At the r²SCAN+rVV10 level, a free-standing (210)-cut slab of Pbca TiO₂ (brookite) containing 4 layers of metal atoms (indexed on a 9.2 × 5.4 × 5.1 Å cell, with 7 H2O taken up on each face per 73 Å² cell) (remark: not checked against measurements; these methods wrongly put other TiO2 phases below rutile) shows an energy relative to the bulk rutile (P42/mnm) phase and free H2O at 0 K of -172.7 meV per cation and an energy of the crystal that it was cut from relative to the bulk rutile (P42/mnm) phase of -15.8 meV per cation.